wurtz-stannite Cu2ZnSiS4 was studied in DD-r2SCANH with spin-orbit coupling, where its excess of the least direct gap over the band gap by DD-r2SCANH equals 0.00 eV.
Within DD-r2SCANH with spin-orbit coupling, NaAg3O2 (Ibam) is found to have an excess of the least direct gap over the band gap by DD-r2SCANH of 0.00 eV.